Computed values

Within r²SCAN+SOC, the (11-20) surface of YTaN2 (P63/mmc) (4.7 Å film) (remark: doubtful: it includes the strain energy of another functional's geometry) is found to have an E_surf of 2.3 J/m².
Sc4SnBiN2 (11-20) (P-6m2) (6.6 Å thick film) was studied in DFT-r2SCAN, where its mean nearest-neighbour (NN) spacing equals 2.325 Å, its z_max − z_min of the slab's atomic positions equals 6.134 Å and its shortest interatomic distance d_min equals 2.064 Å.
Within HSE12s+SOC, strontium pyrotantalate (110) (C2/m) (11.2 Å thick film) is found to have an electron affinity of 1.6 eV.
Within SevenNet-l3i5 (machine-learned potential), a Ba atom occupying a La lattice site (Ba(La)) in SrLa2O4 (Fd-3m) (1 of 8 replaced) is found to have a ΔE_sub of 3.7 eV.